Simulation summary

When the etch step (*O)2SiF2 + Cl(g) → (*O)SiClF2 + *O• (Cl• breaking the Si-O back bond, from the Si side) on am-SiO2 with 4.1 F per nm² of surface (at a site where one Si atom starts bonded to F at 1.56, F at 1.58, O at 1.60, O at 1.61 Å, 1.45 nm² cell) is calculated with r2SCAN+rVV10 (remark: this method missed its lab check on barriers; a lower path may exist; one patch of a glass that a learned potential made; one site of one small amorphous model; semilocal DFT tends to lower or remove radicals' barriers; the surface is metastable, as it has a lower form), the forward activation barrier starting from the adsorbed reactant is 1.63 eV, the transition-state energy relative to the final state, ETS − EFS is 0.32 eV and the Ea,overall (largest rise from any state to a later one) is 1.63 eV.